Computed values

Crystal, Symmetry, Case, Functional, Remark, Result
first transition state in the aqueous cleavage of the Ti-N bond of Ti(OH)3-NHTi(OH)3 (a cluster model of the oxidised surface of a nitride of Ti) by HF2⁻, -, "3 further explicit waters, etchant at 1 mol/L, a path on which the metal first binds the new group; at this point: Ti-F forms", ωB97M-V/SMD//B3LYP-D4, -, Ti-N Wiberg bond order (bond to the leaving group) 0.51; Ti-F Wiberg bond order (forming bond) 0.16
(101)-oriented alpha-cristobalite SiO2 with 4.9 Q3 Si-OH surface sites per nm², -, "band of the Si-O stretch of OH bonded to Si (mixed with the motion of the slab's own bonds; 2 modes per cell) at the reacting site after the step O-H* + Si(nPr)Cl3 → O-Si(nPr)Cl2* + HCl, computational cell 1.6 nm² in area", r2SCAN+rVV10, not checked against measurements; the product may have lower forms, per-cell infrared absorption intensity for light polarized normal to the surface 48 km/mol
a-GaZnO (Ga:Zn = 1:2), -, "O atom (neighbours Zn at 1.93 Å (which has 4 O), Zn at 1.98 Å (4 O), Zn at 2.00 Å (4 O), Zn at 2.02 Å (4 O); 3.18 Å from the defect) at an O vacancy (charge +1; the missing O was bonded to 1 Ga and 2 Zn; nearest metals Ga at 1.6 Å, Zn at 1.9 Å, Zn at 2.1 Å, Ga at 2.9 Å and Zn at 3.4 Å)", HSE06 on r2SCAN geometries, not checked against measurements; a learned potential made the glass; this form is never the stable one in HSE06, A_iso(¹⁷O) -27.8 MHz; principal value of A(¹⁷O) with the smallest magnitude -19.3 MHz; intermediate-magnitude principal value of the ¹⁷O hyperfine tensor -19.5 MHz; principal value of A(¹⁷O) with the largest magnitude -44.8 MHz
NbOI2-structured NbOI2 in the monolayer limit, -, "biaxially strained by +4%, homogeneous polarization reversal with the lattice clamped", r2SCAN+rVV10, not checked against measurements, switching barrier 170.83 meV per 8-atom cell
anatase TiO2 with 1 Bi for Ti and 1 interstitial H in 16 formula units, -, "lowest arrangement found, stress-free, space group Pm", DD-PBE0 on r2SCAN+rVV10 geometries, not checked against measurements, calculated bandgap 2.49 eV
bcc-W Σ3 (112)/[1-10] STGB, -, "uniaxially strained along the GB normal at 0 K with no lateral relaxation, 20-site bicrystal, minimum width 2.7 Å, GB spacing 13 Å, kinetic-energy cutoff 450 eV, strain from the length of the clean bicrystal", DFT-r2SCAN, -, most-stretched W–W bond length at 0% strain 2.74 Å; maximum void radius (center to nearest nucleus) at 0% strain 1.9 Å
GaAs (space group F-43m) doped with Sn to 1.4×10²¹ cm⁻³ (6.25% substitution of As), -, "periodically repeated neutral dopants, lattice constants fixed at the undoped r2SCAN values, no SOC", HSE06 on r2SCAN geometries, not checked against measurements, "dopant-induced VB edge shift (host-core reference) 0.365 eV; Bloch character retained by the valence band edge 81 %; Sn character at the top of the valence band 15 %; energy shift of the bottom of the conduction band on doping, with the cores of the host atoms lined up 0.161 eV; unfolded spectral weight of the conduction band minimum 88 %; Sn contribution to the conduction band minimum 1.4 %"
dissociation of BCl2(NiPr2) into BCl(NiPr2) and Cl in the gas phase, -, -, ωB97M-V//ωB97X-D3(BJ), not checked against measurements, bond dissociation energy (BDE) at 0 K 5.16 eV
the gas-phase abstraction SiCl(CH3)3 + CF3 → SiCl(CH2)(CH3)2 + CHF3, -, -, transition-state theory with Eckart tunneling on ωB97M-V//ωB97X-D3(BJ), -, log10 of the reaction efficiency k/k_coll at 100 °C in the high-pressure limit -8.6; log10 of the reaction efficiency k/k_coll at 200 °C in the high-pressure limit -7.9; log10 of the reaction efficiency k/k_coll at 300 °C in the high-pressure limit -7.4; log10 of the reaction efficiency k/k_coll at 400 °C in the high-pressure limit -7.0
gaseous Pt(CH3)F(CO)2, -, -, ωB97X-D3(BJ), -, electric dipole magnitude 3.63 D
amorphous In-Ga-Zn oxide (In:Ga:Zn = 5:1:3), -, "O atom (bonded to 4 In; 3.09 Å from the defect) at an O vacancy (charge +2; the missing O was bonded to 3 In and 1 Zn; nearest metals Zn at 2.2 Å, In at 2.4 Å, In at 2.5 Å, In at 2.6 Å and In at 3.0 Å)", DFT-r2SCAN, such values missed their lab check; a learned potential made the glass, NQCC C_Q for ¹⁷O 1.23 MHz; EFG asymmetry parameter η 0.04
the gas-phase protolysis WBr5 + N2H4 → W(NH2NH)Br4 + HBr, -, -, ωB97X-D3(BJ), -, "new W–N bond length in the first product 1.96 Å; MBO of the newly formed W–N bond in product 1 1.63; q_Hirshfeld(W) in product 1 0.43 e; length of the newly formed H–Br bond in the second product 1.42 Å; H-Br Mayer BO (bond formed, product 2) 0.99"
the gas-phase oxidative addition Ru(CH2CHCHCH2)(CO)2 + CH3OH → RuH(CH2CHCHCH2)(CH3O)(CO)2, -, -, PBE0-D3(BJ)//ωB97X-D3(BJ), "the same calculation in ωB97M-V missed its lab check on activation energies; part of the path wasn't followed, so the barrier may be higher", ΔH‡(298 K) relative to separated reactants on the singlet surface 88.4 kJ/mol
Re, P63/mmc, interstitial F at the I2 stacking fault on (0001), DFT-r2SCAN, -, "net atomic charge of F from Bader analysis, lowest-energy site in the fault -0.77 e; nearest-neighbour distance of F at the lowest-energy site in the fault 2.075 Å; Q_Bader(F), far from the fault -0.77 e; nearest-neighbor distance of F far from the fault 2.004 Å; relaxation volume far from the fault 11.8 Å3"
reaction Mo(C6H6)(CO)3* → Mo(cyclo[CCHCHCHCHCH])(CO)3* + H* on the (110) surface of Mo precovered with 1.7 C6H6 per square nanometre, -, slab area 1.75 × 10⁻¹⁴ cm² per cell, rev-vdW-DF2, "this method missed its lab check on clean surfaces' barriers; the barrier may be too high, as the path starts above the reactants' lowest state; the clean surface's value is doubtful; it binds differently on the clean surface", ΔETS relative to the clean surface (gas-phase reference for both) 0.94 eV
out-diffusion of fluorine at the Al-terminated (001) surface of θ-CuAl2, -, "most weakly bound atom of a 9.6 atoms/nm² F adlayer (7 per cell), the rest remaining adsorbed, from its most stable site at a depth of 2.15–5 Å to its most stable subsurface site within 2.15 Å of the surface", RPBE on rescaled rev-vdW-DF2 geometries, "not checked against measurements; the layer reconstructs the surface, and other reconstructions may be lower; a whole plane shifted sideways, so it may depend on the slab's size; the saddle leads to a state with a displaced host atom", overall activation energy (no ZPE) 0.44 eV
"hydrogenated silicon-rich silicon nitride (SRN, a-SiN:H, H atomic fraction 13%) represented by Si52N56H16", -, "one He atom, lowest-energy interstitial site of one cell, centre 2.14 Å from the nearest pristine host atom, shortest contact with the host He···H 2.16 Å", PBE0-D3(BJ) on r2SCAN+rVV10 geometries, not checked against measurements; the glass is a bond-switching model, "solution energy (relative to the free gas, negative if bound) 0.04 eV"
a-GaZnO (Ga:Zn = 5:1), -, "O atom (bonded to 3 Ga; 3.19 Å from the defect) at an O vacancy holding one H (charge -1; as H on metal; the missing O was bonded to 3 Ga; nearest metals Ga at 1.6 Å, Ga at 1.7 Å, Ga at 2.2 Å, Ga at 3.2 Å and Ga at 3.3 Å)", DFT-r2SCAN, "not checked against measurements; a learned potential made the glass; metals trap two of the electrons; without the cell's charged background, about 0.2 eV higher per unit of positive charge; with the core hole its sign may differ", O 1s BE shift (initial state only) vs. mean O BE of the defect-free film -0.10 eV; initial-state O 1s core-level binding energy shift relative to the same atom in the defect-free structure -0.07 eV
adsorbed indium cluster of 6 atoms on clean distorted cubic TaN(100), -, "lowest-energy geometry found, no chemical reaction with the support", r2SCAN+rVV10, "this method missed its lab check; the slab's magnetism may be an artefact; a soft, vacancy-free slab, unlike the real crystal", "average adatom–adatom binding energy per atom of the cluster, isolated-adatom reference (positive = attractive) 0.29 eV; dissociation energy for loss of one atom as an isolated adatom 0.51 eV; cohesive energy per atom of the adsorbed cluster, including its bonding to the surface, vs. free atoms (positive = bound) 2.75 eV; reaction energy for dissociation into adsorbed fragments of 4 and 2 atoms 0.58 eV; reaction energy for dissociation into adsorbed fragments of 3 and 3 atoms 0.31 eV"
2H-MoSe2 (P63/mmc) with O on 1% of the Se sites (3.2×10²⁰ cm⁻³), -, "bulk layered crystal, periodic array of neutral dopants, at the undoped r2SCAN+rVV10 lattice, no spin-orbit coupling", r2SCAN on r2SCAN+rVV10 geometries, not checked against measurements, number of free carriers each dopant contributes to the host bands 0.00
Si, -, "Cu_i-Ge_Si pair, charge 0, spin 1/2, about C2v symmetry, nucleus: Ge with 4 Si at 2.39 to 2.44 Å and 1 Cu at 2.79 Å, part of the defect, 2.79 Å from the atom with the most spin", DD-PBE0 on HSE06 geometries, probably depends on the cell's size, atomic spin population (Voronoi partitioning) 0.009 electrons
C11b WSi2 with P substituted on Si sites at the (114)[1-10] symmetric tilt grain boundary, -, "solute on the Si site 1.7 Å away from the interface plane, boundary area of 0.82 nm² per solute atom", DFT-r2SCAN, not checked against measurements, segregation energy relative to a substitutional site in bulk WSi2 (negative = favorable segregation) -0.35 eV
cubic diamond (C), -, "V_C-Ge_C pair, charge -1, spin 1/2, about C2h symmetry, nucleus: C with 4 C at 1.54 to 1.56 Å, 2.46 Å from the atom with the most spin, mean of 4 alike", DD-PBE0 on HSE06 geometries, -, "isotropic ¹³C hyperfine coupling constant 8.33 MHz; dipolar part of the ¹³C hyperfine interaction, (A∥ − A_iso)/2 1.68 MHz; atomic spin population (Voronoi partitioning) 0.012 electrons"
"Na-In co-doped h-BN-like ZnO (4.17% Na, 4.17% In of cation sites), constrained to be planar", -, "cell and ions relaxed to zero stress, single Zn44Na2In2O48 SQS cell", DFT (LDA), not checked against measurements, lattice constant a 3.402 Å; c 4.424 Å
a-InGaZnO (In:Ga:Zn = 5:1:6), -, "O atom (of a hydroxyl; neighbours Zn at 2.03 Å (which has 4 O), In at 2.28 Å (5 O), In at 2.28 Å (5 O); H at 0.986 Å; 0.99 Å from the defect) at an O vacancy holding two H (charge 0; as one H on metal and a hydroxyl; the missing O was bonded to 2 In and 1 Ga; nearest metals Ga at 1.9 Å, In at 2.3 Å, In at 2.5 Å, Zn at 3.2 Å and Zn at 3.8 Å)", r2SCAN ΔSCF, a learned potential made the glass; it may ionize in a larger cell, "EB(O 1s) − ⟨EB(O 1s, defect-free film)⟩ 1.20 eV"
α-Al2O3, R-3c, "Ni_i defect, charge state +2, total spin 1, approximate point group S6", r2SCAN on HSE06 geometries, -, net spin magnetization summed over all Al sites 0.00 electrons; net spin magnetization summed over all Ni sites 1.56 electrons; net spin magnetization summed over all O sites 0.44 electrons
a free-standing (110) film of 4 cation layers cut from rutile (P42/mnm) SnO2, -, "2×1 cell, with 4 HF taken up on each face per 43 Å² cell", r2SCAN+rVV10, not checked against measurements; some molecules are loosely bound and turn easily; sensitive to the arrangement of H; the k-mesh can miss a band edge, "mean electron affinity χ of the two faces, referenced to the bulk conduction band minimum 7.11 eV"
H2O2 adsorbed on fluorinated bixbyite In2O3(111) with 3.4 bridging F per nm², -, "molecular adsorbate, areal density 0.56 nm⁻²", r2SCAN+rVV10, -, "slab deformation energy 0.13 eV; E_def(adsorbate) 0.06 eV; interaction term of the adsorption energy, with adsorbate and surface in their deformed geometries -1.56 eV; ΔEc,nl on adsorption (nonlocal dispersion term) -0.18 eV; change in zero-point energy upon adsorption 0.08 eV; highest-frequency harmonic mode of the adsorbate 3168 cm⁻¹"
GaSb, F-43m, "PKA on the Sb sublattice, PKA bonded to 4 Ga, 144-atom supercell, T = 0 K, recoil about 3° off [-1-1-1] and 3° from the direction to a bonded neighbor, impact parameter 0.1 Å with the Ga atom 2.6 Å ahead, single trajectory at a PKA energy of 8.29 eV", r2SCAN molecular dynamics, -, displacement of the primary knock-on atom from its lattice site at 8.04 fs 0.29 Å; displacement of the primary knock-on atom from its lattice site at 11.25 fs 0.40 Å; displacement of the primary knock-on atom from its lattice site at 18.1 fs 0.62 Å; displacement of the primary knock-on atom from its lattice site at 26.53 fs 0.82 Å; displacement of the primary knock-on atom from its lattice site at 35.44 fs 0.95 Å; displacement of the primary knock-on atom from its lattice site at 50.74 fs 1.01 Å
the aqueous reaction HCl + Zn(OH)(SH)(H2O)2 → H2S + ZnCl(OH)(H2O)2, -, "undissociated molecules at 1 mol/L in pure water, no explicit solvent", r2SCAN-D4/SMD//B3LYP-D4, checked against only a few measurements, ΔG of reaction (25 °C) -55.3 kJ/mol
amorphous In-Ga-Zn oxide (In:Ga:Zn = 2:3:1), -, "Ga atom (bonded to 4 O; 3.09 Å from the defect) at an O vacancy with one H 2.6 Å away (charge -1; as H on metal; the missing O was bonded to 3 In; the metals nearest to the vacant site are In at 1.5 Å, In at 2.0 Å, In at 2.3 Å, Ga at 3.1 Å and Zn at 3.2 Å)", DFT-r2SCAN, "such values missed their lab check; a learned potential made the glass; metals trap two of the electrons, and in HSE06 such forms are almost never as stable as charge +1", ⁷¹Ga quadrupolar coupling constant C_Q -14.4 MHz; EFG asymmetry parameter η 0.72
clean Ge(001)-2×1, -, "reaction GeH3SiH3(g) → GeH3* + SiH3* (dissociative adsorption; the two halves go to facing atoms of two dimer rows) at whichever two nearby dimer atoms give the lowest path (bare Ge and bare Ge), 2.56 nm² cell", r2SCAN+rVV10, not checked against measurements, "pre-reaction adsorption energy, negative when bound -0.61 eV; reaction energy from separated reactants to product -1.55 eV; reaction energy relative to the separated reactants, product at the best site found -1.96 eV"